Relaxed structures from a DFT study of Y on Zr's site next to a vacancy of O in ZrSiO4 (I41/amd)

They can include metastable forms and reference structures, such as a clean host or a free molecule. Learned potentials proposed many of the starting structures, and made any amorphous part.

A periodic cell (O119Si30YZr29, charge -1), relaxed in r2SCAN:
179
Lattice="-9.9343 3.3114 -8.9818 3.3114 9.9343 8.9818 9.9343 -3.3114 -8.9818" pbc="T T T"
O -0.002 1.152 -16.059
O 1.259 3.327 -14.452
O 1.216 -0.014 -13.892
Zr 3.309 0.001 -13.471
Si 0 3.311 -13.442
O -3.336 2.088 -13.038
O 3.332 2.086 -13.036
O 0 2.084 -12.375
O 0 4.522 -12.36
Si -3.32 3.312 -11.972
Si 3.317 3.312 -11.974
O 2.086 -0.001 -11.553
O 2.088 6.629 -11.558
O 4.523 -0.007 -11.549
O -4.534 3.313 -10.894
O -2.098 3.306 -10.901
O 2.097 3.311 -10.901
O 4.532 3.31 -10.895
Si 3.302 -0.001 -10.478
Zr -6.627 3.313 -10.476
Zr -0.001 3.315 -10.471
Si 3.306 6.634 -10.481
O 6.608 -1.216 -10.059
O 6.592 1.217 -10.06
O -0.005 1.215 -10.046
O 0.003 5.402 -10.05
O -3.318 1.228 -9.406
O 3.292 1.22 -9.41
O -3.284 5.403 -9.412
O 3.308 5.406 -9.415
O 3.306 7.848 -9.406
Si 6.573 0.001 -8.98
Zr -3.311 3.311 -8.978
Zr 3.311 3.311 -8.983
Si 0.007 6.626 -8.991
O -7.835 3.306 -8.561
O -5.401 3.315 -8.551
O -1.217 3.309 -8.552
O 1.22 3.311 -8.552
O 5.406 3.314 -8.558
O 1.204 -0.003 -7.905
O 5.336 -0.008 -7.93
O 7.747 0.02 -7.882
O -1.206 6.627 -7.909
O 1.222 6.622 -7.912
O 5.405 6.618 -7.912
Zr 3.292 -0.001 -7.48
Si -6.623 3.311 -7.482
Si 0.001 3.31 -7.48
Si 6.623 3.309 -7.484
Zr -3.292 6.621 -7.483
Zr 3.312 6.619 -7.493
O -3.312 2.085 -7.057
O 3.309 2.092 -7.059
O -3.302 4.524 -7.057
O 3.314 4.525 -7.063
O 3.312 8.669 -7.043
O 6.611 -2.096 -6.407
O 0 2.092 -6.408
O 6.602 2.096 -6.407
O -6.615 4.523 -6.404
O 0.001 4.53 -6.409
O 6.629 4.532 -6.42
O 0 8.717 -6.419
Zr 6.623 0.002 -5.988
Si -3.309 3.304 -5.986
Si 3.317 3.31 -5.985
Zr -6.624 6.623 -5.989
Zr 0.007 6.627 -5.992
Zr 6.621 6.619 -5.989
Si 3.31 9.903 -5.989
O 2.084 0.001 -5.555
O 4.521 -0.002 -5.564
O -4.523 6.618 -5.566
O -2.086 6.625 -5.558
O 2.093 6.611 -5.561
O 4.534 6.607 -5.561
O 8.674 0.015 -5.47
O -4.528 3.307 -4.912
O -2.09 3.308 -4.913
O 2.095 3.311 -4.916
O 4.534 3.316 -4.912
O 8.725 3.284 -4.94
O -2.1 9.93 -4.917
O 2.092 9.919 -4.91
Si 3.309 0 -4.489
Zr 0.003 3.32 -4.48
Zr 6.652 3.306 -4.497
Si -3.311 6.623 -4.492
Si 3.314 6.618 -4.493
Zr -0.004 9.941 -4.495
O -0.003 1.226 -4.058
O 6.595 1.223 -4.055
O 0.001 5.417 -4.07
O 6.63 5.404 -4.07
O -6.595 7.846 -4.055
O 6.621 7.84 -4.068
O 0.001 7.852 -4.078
O -3.31 1.217 -3.423
O 3.308 1.219 -3.417
O -3.31 5.405 -3.419
O 3.312 5.403 -3.417
O 9.928 5.405 -3.422
O -3.32 7.842 -3.42
O 3.319 7.837 -3.421
Si -0.002 0.001 -2.992
Zr -3.31 3.309 -2.991
Zr 3.321 3.311 -2.992
Zr 9.936 3.306 -3.04
Si 0 6.638 -3
Si 6.624 6.621 -2.996
Zr -3.323 9.935 -2.998
Zr 3.307 9.934 -2.994
O -1.218 3.349 -2.572
O 1.223 3.348 -2.573
O 5.416 3.316 -2.567
O 7.853 3.312 -2.581
O -5.408 9.945 -2.568
O -1.226 9.937 -2.572
O 1.213 9.943 -2.57
O 1.223 -0.012 -1.928
O 5.404 6.618 -1.925
O 7.841 6.628 -1.923
O -1.225 6.653 -1.938
O 1.225 6.654 -1.937
Si 0.003 3.347 -1.49
Si 6.639 3.312 -1.501
Zr -3.312 6.618 -1.5
Zr 3.311 6.617 -1.502
Zr 9.937 6.619 -1.5
Si -0.008 9.952 -1.502
O 3.329 2.095 -1.075
O 3.342 4.529 -1.078
O 9.934 4.533 -1.078
O -3.312 8.712 -1.073
O 3.303 8.71 -1.07
O -3.309 11.151 -1.073
O 0.002 2.082 -0.493
O 6.649 4.533 -0.432
O 0.002 4.599 -0.447
O -0.005 8.734 -0.43
O 6.598 8.711 -0.429
Zr -0.002 0.031 0.008
Si 3.362 3.314 0.003
Zr 6.621 6.622 -0.002
Zr 0 6.662 -0.01
Si -3.312 9.932 -0.002
Si 3.301 9.93 0.002
O -2.09 6.6 0.426
O 2.089 6.6 0.427
O 4.526 6.624 0.421
O 8.71 6.63 0.425
O 11.144 6.621 0.419
O 2.188 3.33 1.101
O 4.599 3.305 1.051
O -2.094 9.931 1.07
O 2.082 9.93 1.073
Y 0 3.36 1.53
Si 3.31 6.62 1.497
Si 9.931 6.626 1.494
Zr -0.005 9.91 1.505
O 6.623 5.405 1.92
O -0.002 7.815 1.915
O 6.61 7.839 1.921
O 3.332 5.408 2.575
O 3.305 7.845 2.562
O -3.314 12.023 2.568
Si 0 6.449 2.878
Si 6.613 6.622 2.995
Zr 3.304 9.934 2.998
O -1.221 9.935 3.416
O 1.216 9.934 3.417
O 1.21 6.597 4.043
O 5.398 6.628 4.068
Zr 3.282 6.62 4.484
Si -0.003 9.929 4.488
O 3.304 8.721 4.909
O 6.624 8.716 5.565
O 2.086 9.925 7.054
